PBEsol+U predicts that the point defect Mn_{Fe} in orthorhombic FeNbO₄ (space group F222) (substitution level 1/8) has a net spin magnetisation per cell of 1 μ_B and a largest on-site spin moment of 4.099 μ_B.